Simulation summary

| Compound | System | Functional | Remark | Height of the Fermi level above the valence band top [eV] | Blue shift of the absorption edge [eV] | Electron Drude effective mass [m_0] | Unscreened plasma energy ħω_p [eV] |
|---|---|---|---|---|---|---|---|
| GaAlAs2 (P-4m2) with Si on 3.12% of the Al sites (3.4×10²⁰ cm⁻³) | ordered alloy, periodic array of neutral dopants, at the undoped r2SCAN lattice, no spin-orbit coupling | LAK on r2SCAN geometries | the same calculation in HSE06 missed its lab check; the sampled k-points may miss some valleys | 2.095 | 0.153 | 0.311 | 1.23 |